crystal  system  functional  remark  result
gaseous ZnHBr  name: bromohydridozinc  binary-encounter-Bethe (BEB) theory on Hartree-Fock orbitals with an ωB97M-V threshold  this method missed its lab check  σ_max (total electron-impact ionization) 7.46 Å²
gaseous Ni(CO)2  name: dicarbonylnickel  binary-encounter-Bethe (BEB) theory on G0W0 levels//ωB97X-D3(BJ)  not checked against measurements  σ_max (total electron-impact ionization) 10.8 Å²; incident electron energy at maximum ionization cross section 104 eV